Simulation summary

Fe2Rh8Zn2SnPb3 [I4/mmm]
functional: HSE06 hybrid DFT
remark: doubtful: it includes the strain energy of another functional's geometry
formation energy referenced to the P4/mmm phases of FeRh4ZnPb2 and FeRh4ZnSn2: 4.134 meV/atom